Computed values

HSE predicts that substitutional Hf on an In site with added H near the amorphous HfO2/amorphous In3GaZn2O8 interface (z = 3.1 Å into amorphous In3GaZn2O8, with z = 0 at interface 1) (remark: one site in one model; shallow levels aren't counted) has a stable charge state q for any E_F in the a-In3GaZn2O8 gap of 2 e.